HSE gives an As-on-Se substitution (As_Se) in a sheet of TiSe2 (1 in 24) (remark: doubtful) a vacuum work function of 5.8 eV.
HSE predicts that a film, in (001) orientation, of Mo4Ta3 (about 11 Å thick ({100} on the underlying cubic axes), with W for the outermost Mo) has a vacuum work function of 4.1 eV.
GGA-PBEsol gives the (010) surface of ReSrBa2O6 in C2/m (8.9 Å film) a vacuum work function of 2.8 eV.
r²SCAN predicts that the (11-20) surface of Ni2Y2Se in R-3m (7.8 Å film) has a vacuum work function of 3.5 eV.
GGA-PBEsol predicts that a (0001) film of Fe2Al (about 10 Å thick ({111} on the underlying cubic axes)) has a vacuum work function of 3.9 eV.
vdW-DF-C09 predicts that the (110) surface of Zn5Zr4Ca in P4/mmm (4.7 Å film) has a vacuum work function of 3.1 eV.
HSE12s predicts that a (110) film of Sn3AsTe2 (about 12 Å thick (on the ordered crystal's own axes)) (remark: doubtful: this k-mesh is coarse for a metal) has a vacuum work function of 4.5 eV.
r²SCAN predicts that the (101) surface of RhNb in P4/mmm (4.6 Å film) (remark: doubtful: the cells may differ in a second way, such as a distortion that only some of them made, so their differences needn't come from the stated change) has a vacuum work function of 4.6 eV.
HSE predicts that the (101) surface of Cu2SiSe4 in I-42m (18.9 Å film) has a vacuum work function of 5.9 eV.
DFT-LDA predicts that the (010) surface of Ni3Si4 in C2/m (7.2 Å film) has a vacuum work function of 5.2 eV.
r²SCAN gives the (11-20) surface of SnCu3 in P6_3/mmc (5.5 Å film) (remark: doubtful) a vacuum work function of 4.3 eV.
r²SCAN gives a (101) film of Ti3TaMn2 (about 11 Å thick (on the ordered crystal's own axes), with Re for the outermost Mn) a vacuum work function of 4.1 eV.
AM05 gives the (100) surface of FeYSi in P4/nmm (6.0 Å film) a vacuum work function of 2.8 eV.
r²SCAN gives the (100) surface of Ni5Ge in C2/m (7.4 Å film) a vacuum work function of 4.4 eV.
vdW-DF-cx predicts that a film, in (11-20) orientation, of CuAuBa2 (about 9 Å thick) has a vacuum work function of 1.8 eV.
r²SCAN gives Bi substituting for S (next to 3 Ti) in a sheet of ZrTi2Sn2S10 (1 in 30) (remark: doubtful) a vacuum work function of 5.5 eV.
GGA-PBEsol predicts that the (11-20) surface of Y2InP in R-3m (5.8 Å film) has a vacuum work function of 3.2 eV.
vdW-DF-C09 gives the (101) surface of Zr4CoGa in P4/mcc (6.2 Å film) a vacuum work function of 3.3 eV.
DFT-LDA gives the (001) surface of RhSb2 in P2_1/c (6.0 Å film) a vacuum work function of 4.5 eV.
GGA-PBEsol predicts that the (001) surface of Ta6RhPt5 in Immm (5.9 Å film) has a vacuum work function of 4.6 eV.
GGA-PBEsol gives the (110) surface of AuPdV in I4mm (13.6 Å film) (remark: doubtful) a vacuum work function of 4.7 eV.
r2SCAN+SOC predicts that the (101) surface of Zr4Ru in I4/m (12.1 Å film) has a vacuum work function of 3.2 eV.
r2SCAN+SOC predicts that the (0001) surface of Rh3Ru in P6_3/mmc (4.3 Å film) has a vacuum work function of 5.2 eV.
r²SCAN predicts that the (001) surface of GaMnGe in I4/mmm (11.5 Å film) (remark: doubtful) has a vacuum work function of 4.9 eV.
GGA-PBEsol gives the (100) surface of Pd2YGe2 in I4/mmm (4.2 Å film) a vacuum work function of 4.5 eV.
rev-vdW-DF2 predicts that a (10-10) film of Cu7Zn2 (about 12 Å thick, with Ni for the outermost Cu) has a vacuum work function of 5.0 eV.
vdW-DF2 gives the (10-10) surface of La3Rh2CuIn3 in P-62m (6.5 Å film) a vacuum work function of 3.2 eV.
GGA-PBEsol gives the (110) surface of ZnCuPtTa in F-43m (13.0 Å film) a vacuum work function of 4.7 eV.
GGA-PBEsol predicts that a film, in (100) orientation, of AlAu6Pd2 (about 14 Å thick (on the ordered crystal's own axes), with Cu for the outermost Au) has a vacuum work function of 4.9 eV.
HSEsol predicts that the (100) surface of Sc4AsTe3 in I4/mmm (11.4 Å film) has a vacuum work function of 3.3 eV.
HSE predicts that a film, in (100) orientation, of Ni5Pd2Co2 (about 10 Å thick (on the ordered crystal's own axes)) (remark: doubtful) has a vacuum work function of 4.2 eV.
rev-vdW-DF2 predicts that the (100) surface of Pt2Mo in Immm (8.2 Å film) has a vacuum work function of 5.2 eV.